Computed values

transition-state theory on optB88-vdW//r²SCAN+rVV10 gives the reaction O-H* + HfCpCl3 → O-Hf(C5H5)Cl2* + HCl (HfCpCl3 = trichloro(cyclopentadienyl)hafnium) at a full inhibitor layer of butanethiol (bound by BuSH + OH* → C4H9S* + H2O; 3.3 per nm²), less one molecule per cell, on non-crystalline HfO2 with 6.7 surface OH groups per square nanometer (1.19 nm² cell, gas at 10 Pa) (remark: not checked against measurements; one patch of a glass that a learned potential made; with estimated vibrations) a Arrhenius activation energy of the reaction from the adsorbed state (250 °C) of 0.79 eV, a log10 of the rate constant of the reaction from the adsorbed state in s⁻¹ (250 °C) of 5.5, a log10 of the reverse rate constant in s⁻¹ (250 °C) of 10.1, a Arrhenius activation energy of desorption of the gaseous product (250 °C) of 0.32 eV, a log10 of the rate constant of desorption of the gaseous product in s⁻¹ (250 °C) of 12.1 and a log10 of the reaction probability per collision (250 °C) of 0.0.